formula  case  method  remark  result
an O vacancy near the interface of monoclinic HfO2(001) on amorphous SiO2  3.4 Å into the monoclinic HfO2 from interface 1, at a site bonded to 3 Hf  HSE06 hybrid DFT  one site in one model; a nearby site is lower; a lower state of another sort isn't counted; this method missed its lab check  effective U for charge state 0 1.37 eV
silicon vacancy (V_Si) in the vicinity of the Si(001)-Si4O5N2 interface  d = 5.0 Å into Si from interface 2, 4 bonded Si neighbours  TASK  one site in one model; a nearby site is lower; a lower state of another sort isn't counted; the same calculation in HSE06 missed its lab check  effective U for charge state +1 -0.11 eV